Calculations on the (12-32) face of Ta4Nb3C6 (R3) with DFT-r2SCAN yield a surface energy of 1.89 J/m2. Calculations on the (10-10) face of TiMoC2 (P6_3/mmc) with DFT-r2SCAN yield a surface energy of 2.86 J/m2. Calculations on the (100) face of MgHf2TaN4 (P4/mmm) with DFT-r2SCAN yield a surface energy of 1.53 J/m2. Calculations on the (21-1) face of ordered Cd1.5Zn0.5Nb2O7 (C2) with DFT-PBEsol yield a surface energy of 0.87 J/m2. With DFT-r2SCAN, we obtain for the (001) face of YZrRh2 (Amm2) a surface energy of 1.25 J/m2. With DFT-r2SCAN, we obtain for the (1-11) face of Li2SrBr4 (P-1) a surface energy of 0.12 J/m2. With r²SCAN+rVV10, we obtain for the (001) face of ordered Mg0.5Hg0.25Zn0.25Se (I-42m) a surface energy of 0.67 J/m2. Calculations on the (011) surface of V48Ga15BC16 (Fmm2) with DFT-r2SCAN yield a surface energy of 2.54 J/m2. With DFT-r2SCAN, we obtain for the (001) face of Li3Sn7Te10 (P4/mmm) a surface energy of 0.19 J/m2. With DFT-r2SCAN, we obtain for the (001) face of La2Ta2C3 (C2/m) a surface energy of 1.23 J/m2. With DFT-r2SCAN, we obtain for the (211) face of Sr2InAlO5 (Ima2) a surface energy of 1.28 J/m2. Calculations on the (211) surface of Ce2Ac2O7 (Fd-3m) with r²SCAN+rVV10 yield a surface energy of 1.42 J/m2.